Simulation summary

SrPt4Sb4P2 (space group #9) was studied in TPSS (remark: doubtful: it includes the strain energy of another functional's geometry), where its energy of mixing from SrPt4Sb6 and SrPt4P6 in the C2/c structure equals 42.42 meV/atom. Within PET-OMat-S (machine-learned potential), Sr2Pt8SbP11 (space group #1) is found to have an energy of mixing from SrPt4Sb6 and SrPt4P6 in the C2/c structure of 35.11 meV/atom.